| formula | symmetry | functional | remark | ΔH_mix from the Fm-3m end members Ni and Fe [meV per atom] |
|---|---|---|---|---|
| L12 FeNi3 | Pm-3m, No. 221 | r²SCAN | doubtful: the cell and its end members may not have kept one structure | -314.8 |